Calculated properties

barium copper tungsten oxide (Ba₂CuWO₆) (Fm3̄m, No. 225) | PBEsol | crystal density 7.769 g/cm3 | mean nearest-neighbour distance 2.136 Å | unit-cell edge length a 8.085 Å | average distance from the Cu site to its 6 nearest neighbors 2.110 Å
HgSnSeTe (P4/mmm, No. 123) | PBEsol | crystal density 8.173 g/cm3 | mean nearest-neighbour distance 2.950 Å | unit-cell edge length a 4.173 Å | length of lattice vector c 6.137 Å | average distance from the Hg site to its 6 nearest neighbors 2.990 Å
iron chromium sulfide (Fd3̄m, No. 227), [110] axis strained uniaxially by -1.2% | PBEsol | crystal density 4.219 g/cm3 | mean nearest-neighbour distance 2.252 Å | shortest Fe–neighbor distance in the first coordination shell 2.209 Å | longest center-to-vertex distance in the Fe coordination polyhedron 2.215 Å | strain averaged over the two transverse directions 0.355 %; vs lab value: unstrained FeCr2S4 (daubréelite, Fd-3m): density = 3.866 g/cm³ (X-ray density)
ZrNb3Si4 (Pmm2) | PBE | crystal density 6.089 g/cm3 | mean nearest-neighbour distance 2.626 Å | unit-cell edge length a 3.626 Å | lattice parameter b 7.633 Å | length of lattice vector c 4.752 Å | average distance from the Nb site to its first coordination shell 2.866 Å
intermetallic AuCu₂Ti (F4̄3m, No. 216) | PBE | crystal density 10.47 g/cm3 | mean nearest-neighbour distance 2.676 Å | unit-cell edge length a 6.179 Å | average distance from the Au site to its 8 nearest neighbors 2.676 Å
thallium antimony telluride (P4/mmm, No. 123) | PBEsol | crystal density 8.414 g/cm3 | mean nearest-neighbour distance 3.277 Å | unit-cell edge length a 5.917 Å | length of lattice vector c 3.277 Å | average distance from the Sb site to its 10 nearest neighbors 3.361 Å; vs lab value: TlSbTe2 (R-3m): density = 7.26 g/cm³
gadolinium orthogallate (R3c, No. 161) | PBEsol | crystal density 8.117 g/cm3 | mean nearest-neighbour distance 2.013 Å | unit-cell edge length a 5.447 Å | length of lattice vector c 13.13 Å | average distance from the Gd site to its 6 nearest neighbors 2.379 Å
SbBO₃ (P2₁/m, No. 11) | PBE | crystal density 4.074 g/cm3 | mean nearest-neighbour distance 1.505 Å | unit-cell edge length a 4.569 Å | lattice parameter b 5.158 Å | length of lattice vector c 6.647 Å | angle β between the conventional lattice vectors a and c 110.0 °
nickel chromium selenide (NiCr₂Se₄) (Fd3̄m, No. 227), [001] axis strained uniaxially by +0.75% | PBE (remark: doubtful) | crystal density 5.806 g/cm3 | mean nearest-neighbour distance 2.386 Å | shortest Ni–neighbor distance in the first coordination shell 2.333 Å | longest center-to-vertex distance in the Ni coordination polyhedron 2.333 Å | strain averaged over the two transverse directions -0.280 %
rock salt zinc telluride (Fm3̄m, No. 225) | PBEsol | crystal density 7.065 g/cm3 | mean nearest-neighbour distance 2.831 Å | unit-cell edge length a 5.661 Å | average distance from the Zn site to its 6 nearest neighbors 2.831 Å; vs lab value: ZnTe (zincblende, F-43m): density = 5.64 g/cm³
rock salt barium selenide, (001) plane strained biaxially by +1.5% | PBEsol | crystal density 4.918 g/cm3 | mean nearest-neighbour distance 3.276 Å | shortest Se–neighbor distance in the first coordination shell 3.276 Å | longest center-to-vertex distance in the Se coordination polyhedron 3.339 Å | strain along the (001) plane normal -0.411 %; vs lab value: unstrained BaSe (cubic, Fm-3m): density = 5.02 g/cm³ (298 K)
VZr7N8 (P-3m1) | PBEsol | crystal density 6.995 g/cm3 | mean nearest-neighbour distance 2.264 Å | unit-cell edge length a 6.261 Å | length of lattice vector c 5.605 Å | average distance from the Zr site to its 6 nearest neighbors 2.294 Å